Tl2Ag2GeTe4 in #42; r2SCAN+rVV10; volume: 29.6 Å³ per atom
Sc3RhSi3 in #12; r2SCAN; volume: 17.3 Å³ per atom